DFT results

According to transition-state theory on r2SCAN+rVV10, a single Cu adatom at an A step (with a square microfacet), with Ni in every second site of its edge, of Cu(111) (remark: this method missed its lab check on barriers; the added element's arrangement is assumed) has a step-down hop rate per path at 25 °C of 800 s⁻¹, a step-down hop rate per path at 100 °C of 63000 s⁻¹, a step-down hop rate per path at 250 °C of 9e+06 s⁻¹ and a step-down hop rate per path at 400 °C of 1.4e+08 s⁻¹. At the transition-state theory on r2SCAN+rVV10 with PBEsol's prefactor level, a lone rhodium adatom at a B step on Rh(111) whose edge has germanium in every second site (remark: this method missed its lab check on barriers; the adatom is metastable, as it's lower once it enters or rearranges the surface; the slab's magnetism may be an artefact; the added element's arrangement is assumed) shows a step-down hop rate per path at 25 °C of 1800 s⁻¹, a step-down hop rate per path at 100 °C of 120000 s⁻¹, a step-down hop rate per path at 250 °C of 1.4e+07 s⁻¹ and a step-down hop rate per path at 400 °C of 2e+08 s⁻¹.